Calculated properties

HSE06 ΔSCF on r2SCAN+rVV10 geometries predicts that a surface O atom (bonded to H and 2 La, and to Al of the adsorbate; 0.2 Å above the adsorbate-free surface's top heavy atom) beside the adsorbed product of the step O-AlCl2* + H2O → O-AlCl(OH)* + HCl (earlier: AlCl3 monomer binds at O-H and loses Cl as HCl) on hydroxylated hexagonal La2O3(0001), with 10.0 OH per nm² (coverage 0.83 per nm²) (remark: its lab check passed, but had no case like this; one of several forms of this termination; the surface is metastable, as it has a lower form; the substrate's O line converged slowly; the product may have lower forms; a little less sure, as it converged slowly) has an O 1s CLS relative to the substrate component of 3.73 eV. LAK ΔSCF on r2SCAN geometries predicts that an O atom (bonded to 2 Hf at 1.95 to 1.99 Å and 1 W at 2.15 Å; 2.0 Å from the defect's centre; 2.2 Å into the monoclinic HfO2(010) from the electrode's outer plane) at an O vacancy (3.9 Å into the monoclinic HfO2(010) from the electrode's outer plane) in a stack of monoclinic HfO2(010) between W(110) electrodes with 5.6 more O per nm² (remark: atoms' shifts narrowly missed their lab check; one small model of the interface; includes a wider rearrangement of the stack; the shift's zero is unsure by a few tenths of an eV) has a ΔEB(O 1s) with respect to the mean EB 3 to 5.5 Å from the metal in monoclinic HfO2(010) without the defect of -0.34 eV. HSE06 ΔSCF on r2SCAN geometries gives an O atom (neighbours In at 2.06 Å (which has 5 O), In at 2.07 Å (5 O), In at 2.07 Å (6 O); 2.51 Å from the defect) at an O vacancy (charge 0; the missing O was bonded to 4 In; nearest metals In at 1.9 Å, In at 2.0 Å, In at 2.4 Å, In at 2.5 Å and In at 3.6 Å) in am-In2O3 (remark: not checked against measurements; a learned potential made the glass; it may ionize in a larger cell) an EB(O 1s) − ⟨EB(O 1s, defect-free film)⟩ of -0.11 eV. r2SCAN ΔSCF predicts that Ge on C's site next to O on C's site in C (Fd-3m) (charge +2, atom: O with 3 C at 1.63 to 1.64 Å and 1 Ge at 1.82 Å, part of the defect) (remark: such values missed their lab check; one k-point can split like atoms by about 0.3 eV; less sure, as charge may have moved towards the hole) has an O 1s core-level binding energy shift relative to interstitial O in charge state 0 of 4.41 eV and a final-state contribution to the O 1s core-level shift relative to interstitial O in charge state 0 of -1.97 eV. r2SCAN ΔSCF gives an O atom (neighbours Ga at 1.86 Å (which has 4 O), Zn at 2.08 Å (4 O), In at 2.15 Å (6 O), In at 2.42 Å (6 O); 2.62 Å from the defect) at an O vacancy holding one H (charge +1; as H on metal; the missing O was bonded to 1 In and 2 Ga; nearest metals Ga at 1.8 Å, In at 2.3 Å, Zn at 2.8 Å, Zn at 2.8 Å and Zn at 3.1 Å) in amorphous In-Ga-Zn oxide (In:Ga:Zn = 1:2:1) (remark: not checked against measurements; a learned potential made the glass; without the cell's charged background, about 0.2 eV higher per unit of positive charge) an EB(O 1s) − ⟨EB(O 1s, defect-free film)⟩ of -0.04 eV. PBEsol ΔSCF on r2SCAN+rVV10 geometries predicts that an O atom (in C7H6O; bonded to C, and to Si of the surface) of reacted benzaldehyde (turned into C8H9O (with CH3 from the slab, on Si)) on amorphous SiO2 surface with OSiMe3 and OH densities of 2.1 and 2.1 nm⁻², respectively (coverage 0.69 per nm²) (remark: not checked against measurements; one small patch, and a learned potential made the glass; the surface is metastable, as it has a lower form; other products may be lower) has a core-level O 1s binding-energy shift (relative to O bonded to C in gaseous benzaldehyde) of -0.65 eV. r2SCAN ΔSCF on HSE06 geometries predicts that an O atom (bonded to 2 Si at 1.65 to 1.66 Å with an angle of 140°; 2.6 Å from the defect's centre; 2.9 Å into the amorphous SiO2 from the Si/SiO2 interface at the channel's upper face) at an O vacancy (charge 0; 2.2 Å into the amorphous SiO2 from the Si/SiO2 interface at the channel's upper face) in a stack of ZrO2/SiO2 on Si(001) (remark: atoms' shifts narrowly missed their lab check; one small model of the interface) has a change in the same atom's O 1s binding energy on introducing the defect of -0.39 eV. r2SCAN ΔSCF on HSE06 geometries gives an O atom (bonded to 1 H at 0.96 Å, 1 Si at 1.80 Å and 1 Zr at 2.25 Å; bonded to the added H; 0.8 Å into the amorphous SiO2 from the interface) at interstitial H (charge +1; 1.0 Å into the amorphous SiO2 from the interface) in a stack of orthorhombic Hf0.5Zr0.5O2(100) slab supported on non-crystalline SiO2 (remark: atoms' shifts narrowly missed their lab check; one small model of the interface; the alloy is an ordered stand-in) a change in the same atom's O 1s binding energy on introducing the defect of 1.85 eV. r2SCAN ΔSCF predicts that an O atom (of a hydroxyl; neighbours Ga at 1.88 Å (which has 4 O), In at 2.21 Å (5 O); H at 0.975 Å; 0.97 Å from the defect) at interstitial H (charge -1; as a hydroxyl; nearest metals Ga at 2.4 Å, Ga at 2.5 Å, Ga at 2.8 Å, In at 2.9 Å and In at 3.2 Å) in amorphous indium-gallium oxide (1:2 In:Ga) (remark: a learned potential made the glass; metals trap two of the electrons, and in HSE06 such forms are almost never as stable as charge +1; includes a lasting rearrangement of the glass; without the cell's charged background, about 0.2 eV higher per unit of positive charge) has an EB(O 1s) − ⟨EB(O 1s, defect-free film)⟩ of 1.19 eV. r2SCAN ΔSCF on HSE06 geometries gives an O atom (bonded to 2 Si at 1.64 to 1.65 Å with an angle of 115°; 4.7 Å from the defect's centre; 1.4 Å into the amorphous SiO2 from the interface) at an O vacancy (charge 0; 5.2 Å into the amorphous SiO2 from the interface) in a stack of SiO2 on Si3N4 (remark: atoms' shifts narrowly missed their lab check; one small model of the interface) an O 1s XPS peak shift toward higher binding energy from the average position inside the amorphous SiO2 before the defect is introduced of -0.26 eV. LAK ΔSCF on r2SCAN geometries predicts that the O atom (of those within 4 Å) whose 1s level changes most at interstitial H (charge -1) in a-In–Ga–Zn–O with cation ratio In:Ga:Zn = 4:1:1 (remark: not checked against measurements; a learned potential made the glass; without the cell's charged background, about 0.2 eV higher per unit of positive charge; some sites aren't minima in HSE06; some sites include a lasting rearrangement of the glass; most sites probably have a lower form) has an O 1s XPS binding-energy shift from the element's mean in the defect-free film (28-site average) of -0.31 eV, a XPS binding-energy shift of O 1s from the oxygen average in the defect-free film (lowest value among 28 sites) of -1.07 eV, an O 1s binding energy minus its mean over O atoms in the defect-free film, highest of 28 sites of 0.74 eV, an average O 1s BE shift for the 3 sites with 2 In and 1 Ga nearest neighbors (vs. the O mean in the defect-free film) of -0.08 eV, a mean O 1s core-level binding-energy shift over the 3 sites bonded to 2 In, 1 Ga and 1 Zn (relative to the O mean in the defect-free film) of -0.28 eV and an average O 1s BE shift for the 4 sites with 2 In and 1 Zn nearest neighbors (vs. the O mean in the defect-free film) of -0.75 eV. r2SCAN ΔSCF on HSE06 geometries predicts that an O atom (bonded to 1 In at 2.02 Å and 2 Hf at 2.05 to 2.17 Å; 2.3 Å from the defect's centre; 0.3 Å into the amorphous In3GaZn2O8 from the interface) at an O vacancy (charge +2; 0.7 Å into the amorphous In3GaZn2O8 from the interface) in a stack of a-HfO2-coated a-In3GaZn2O8 (remark: atoms' shifts narrowly missed their lab check; one small model of the interface) has an O 1s XPS peak shift toward higher binding energy from the average position inside the amorphous In3GaZn2O8 before the defect is introduced of 0.21 eV.